When In [P63/mmc] is calculated with r²SCAN, the In 5s electron count per atom (filled states) is 1.3, the barycentre of the filled part of the In 5s band referenced to the Fermi energy is -4.44 eV, the In 5p electron count per atom (filled states) is 1.7 and the barycentre of the filled part of the In 5p band referenced to the Fermi energy is -3.60 eV.
We ran r²SCAN+rVV10 on C13H14N2O2 [P-1] and found that its N 2p electron count per atom (filled states) is 3.2 and its occupied N 2p band centre relative to the VBM is -3.80 eV.
We ran r²SCAN on Au3CaIn2 [P6/mmm] and found that its Au 5d electron count per atom (filled states) is 9.7, its barycentre of the filled part of the Au 5d band referenced to the Fermi energy is -4.89 eV, its In 5s electron count per atom (filled states) is 1.3, its barycentre of the filled part of the In 5s band referenced to the Fermi energy is -6.21 eV, its In 5p electron count per atom (filled states) is 2.6 and its barycentre of the filled part of the In 5p band referenced to the Fermi energy is -3.58 eV.
We ran r²SCAN on CsIrO6W [Imma] and found that its Cs 5p electron count per atom (filled states) is 6.0, its barycentre of the filled part of the Cs 5p band referenced to the Fermi energy is -7.51 eV, its Ir 5d electron count per atom (filled states) is 6.3, its barycentre of the filled part of the Ir 5d band referenced to the Fermi energy is -4.58 eV, its W 5d electron count per atom (filled states) is 3.1 and its barycentre of the filled part of the W 5d band referenced to the Fermi energy is -5.69 eV.
When LaAg3Zn2 [Cmcm] is calculated with r²SCAN, the Zn 3d electron count per atom (filled states) is 10 and the barycentre of the filled part of the Zn 3d band referenced to the Fermi energy is -7.57 eV.
We ran r²SCAN on CInMnY2 [P4/mmm] and found that its Y 4d electron count per atom (filled states) is 2.1, its barycentre of the filled part of the Y 4d band referenced to the Fermi energy is -2.31 eV, its Mn 3d electron count per atom (filled states) is 5.4, its barycentre of the filled part of the Mn 3d band referenced to the Fermi energy is -3.11 eV, its In 5s electron count per atom (filled states) is 1.2 and its barycentre of the filled part of the In 5s band referenced to the Fermi energy is -5.86 eV.
When Ba3CdIrO6 [R-3c] is calculated with r²SCAN, the O 2p electron count per atom (filled states) is 5.1 and the occupied O 2p band centre relative to the VBM is -3.38 eV.
When OTeV [Pmmn] is calculated with r²SCAN+rVV10, the Te 5p electron count per atom (filled states) is 4.3 and the barycentre of the filled part of the Te 5p band referenced to the Fermi energy is -2.98 eV.